{"formula": "YCo2RuC", "sg": "P4/mmm, #123", "xc": "r²SCAN", "field gradient Vzz (Ru) [×10²¹ V/m²]": -7.62, "field gradient's asymmetry (Ru)": 0.00, "quadrupole coupling size (Ru) [MHz]": 84.7, "highest NQR line (Ru) [MHz]": 25.4, "field gradient Vzz (C) [×10²¹ V/m²]": -0.54, "field gradient's asymmetry (C)": 0.00}
{"formula": "Sc3Rh2Ir", "sg": "P-3m1", "xc": "r²SCAN", "plasma frequency [eV]": 3.95, "rms Fermi velocity [×10⁵ m/s]": 5.80, "resistivity times mean free path [×10⁻¹⁶ Ω m²]": 19.6, "lowest plasma frequency [eV]": 3.93, "highest plasma frequency [eV]": 3.96, "resistivity times mean free path along best axis [×10⁻¹⁶ Ω m²]": 19.5}
{"formula": "CrMn2InN", "sg": "P4/mmm", "xc": "r²SCAN", "electrons per atom (filled shells, Cr 3d)": 4.9, "band centre from the Fermi level (filled shells, Cr 3d) [eV]": -2.30, "electrons per atom (filled shells, Mn 3d)": 5.6, "band centre from the Fermi level (filled shells, Mn 3d) [eV]": -3.16, "electrons per atom (filled shells, In 5s)": 1.3, "band centre from the Fermi level (filled shells, In 5s) [eV]": -6.98}
{"formula": "Pb2Ga(SeO3)2BrF2", "sg": "P21, #4", "xc": "r²SCAN", "energy above hull [meV/atom]": 0.0, "cohesive energy [eV/atom]": 3.92, "density [g/cm³]": 6.26, "formation energy with spin-orbit coupling [eV/atom]": -1.460}